Calculated properties

Task: estimate the r2SCAN with HSE06 band edges result for Sb_Sn in AgSnO₅As (C2/c) (equilibrated with the crystal's decomposition phases) (remark: further charges may be stable).
Answer: ΔHf (EF = E_VBM + Eg/2) -0.17 eV

Q: What does r2SCAN with HSE06 band edges give for F_S in Y₂OS₂ (P2₁/c) (4e position (0.18, 0.63, 0.58), grown under conditions most conducive to this defect)?
A: The ΔHf (EF = E_VBM + Eg/2) is 0.15 eV.

Task: estimate the r2SCAN with HSE06 band edges result for Cl on O's site in karrooite (MgTi2O5) (Cmcm) (site 8f at 0 0.05 0.11, in the growth that favours it most) (remark: further charges may be stable).
Answer: ΔHf (EF = E_VBM + Eg/2) 0.25 eV

Q: What does r2SCAN with HSE06 band edges give for Bi on Al's site in rhombohedral BiAlO3 (R3c) (in the growth that favours it most) (remark: further charges may be stable)?
A: The ΔHf (EF = E_VBM + Eg/2) is 2.66 eV.